Calculated properties

Q: What does r2SCAN give for Ag$_3$Al intermetallic (I4/mmm, no. 139)?
A: The volume is 16.6 Å³/atom.